Simulation summary

The (22-1) surface of clinopyroxene MgGeO3 in C2/c was studied in r²SCAN, where its E$_{surf}$ equals 1.17 J m-2.
SrLaTe$_2$ in #166 was studied in r²SCAN, where its compression modulus equals 45 GPa.
ordered Hf$_{0.75}$Ti$_{0.25}$N in #221 was studied in r²SCAN, where its magnetic moment per atom equals 0.00 μ_B/atom.
Ta$_2$CoB$_2$ in #71 was studied in r²SCAN, where its magnetic moment per atom equals 0.00 μ_B/atom.